When W diffusion along the Σ11 (113)[1-10] symmetric tilt grain boundary in fcc Ir is calculated with RPBE (remark: the same calculation in r2SCAN missed its lab check), the activation energy including any defect formation (along [1-10]) is 2.75 eV, the activation energy including any defect formation (along [33-2]) is 4.04 eV, the activation energy in the easiest direction minus the bulk's is -1.83 eV and the activation energy in the easiest direction minus the bulk's, plus the segregation energy is -1.88 eV.
We ran PBEsol on diffusion of Mg along the fcc Rh Σ5 (310)[001] symmetric tilt GB (remark: the same calculation in r2SCAN missed its lab check) and found that its activation energy including any defect formation (along [1-30]) is 2.03 eV.